Simulation summary

crystal	symmetry	system	functional	calculated energy gap [eV]
triclinic InAl₅As₃P₃	P1	+3.6% uniaxial strain along [100], other dimensions held	PBE0@PBE	2.70